Simulation summary

PET-OMAD-S (machine-learned potential) gives ordered Sn₀.₁Si₀.₄Ge₀.₅ (Cm) (+2.4% uniaxial deformation along [001]) an atomic volume of 22.8 Å3/atom.
Stillinger-Weber (force field) gives ordered Cd₀.₇₅Hg₀.₂₅Se (Pm) an atomic volume of 27.8 Å3/atom.
PBE predicts that NbZrO₄ (R-3m) has an atomic volume of 10.9 Å3/atom.
rVV10 gives ReW₃Se₈ (P-6m2) (4.5 GPa) an atomic volume of 19.8 Å3/atom.